formula & space group & case & theory & energy relative to the unstrained structure [meV atom⁻¹] & mean in-plane normal stress in the tension-positive convention [GPa] \\
\hline
Fe$_{6}$GaTl & #123 & biaxial ε$_{∥}$ = -0.75%, (001) plane & PBEsol & 0.673 & -1.131 \\